DFT results

| compound | space group | system | theory | remark | decrease in the lattice contribution to the thermal conductivity at 300 K [%] | defect contribution to the thermal resistivity at 300 K [m K/kW] |
|---|---|---|---|---|---|---|
| zinc-blende GaAs | - | H_As, 1×10²⁰ cm⁻³ defects in the +2 charge state, H displaced from the lattice site on relaxation, without phonon–carrier scattering | HSE06 (partly with r²SCAN force constants) + T-matrix and Boltzmann transport | the same calculation in r2SCAN missed its lab check on dopants that give free carriers; the defect's scattering is probably a little low; rough, as an atom is too loosely held to be harmonic | 68 | 45 |
| zinc-blende AlAs | F4̄3m | Be_Al, q = -1, n_def = 1 × 10²⁰ cm⁻³, no scattering by free carriers | HSE06 (partly with r²SCAN force constants) + T-matrix and Boltzmann transport | the same calculation in r2SCAN missed its lab check on dopants that give free carriers; the defect's scattering is probably a little low | 24 | 3.2 |
| 4H-SiC | P63mc | Ti on Si's site, 4H polytype, quasi-cubic (k) Si site, neutral, 1e20 defects/cm³, averaged over directions | r²SCAN + T-matrix and Boltzmann transport | this method missed its lab check | 44 | 1.9 |
| cubic In₂O₃ | - | Sb_In, In site with S₆ symmetry, charge state +2, free-carrier scattering neglected, defect concentration 1 × 10²⁰ cm⁻³ | PBEsol (partly with r²SCAN force constants) + T-matrix and Boltzmann transport | the same calculation in r2SCAN missed its lab check on dopants that give free carriers; the defect's scattering is probably a little low | 4.5 | 3.7 |
| zinc-blende AlP | - | Si_Al, q = +1, n_def = 1 × 10²⁰ cm⁻³, no scattering by free carriers | PBEsol (partly with r²SCAN force constants) + T-matrix and Boltzmann transport | the same calculation in r2SCAN missed its lab check on dopants that give free carriers; the defect's scattering is probably a little low | 12 | 1.7 |
| diamond-cubic Ge | Fd-3m | Ru on Ge's site, neutral, 1e20 defects/cm³ | PBEsol (partly with r²SCAN force constants) + T-matrix and Boltzmann transport | the same calculation in r2SCAN missed its lab check; from a small supercell, whose images affect the defect strongly; the host's gap nearly or wholly closes in this functional; sensitive to a small gap between the defect's levels | 24 | 6.2 |
| α-Al₂O₃ | - | Ru_Al, -1 charge state, 1 × 10²⁰ defects per cm³, excluding scattering by free carriers, isotropic average | r²SCAN + T-matrix and Boltzmann transport | this method missed its lab check on dopants that give free carriers; the defect's scattering is probably a little low | 25 | 8.6 |
| zinc-blende GeSi | F4̄3m | Pb_Si, ordered host, 1×10²⁰ defects per cm³ in charge state 0 | HSE06 (partly with r²SCAN force constants) + T-matrix and Boltzmann transport | the same calculation in r2SCAN missed its lab check; the real, disordered material conducts heat much less well | 69 | 17 |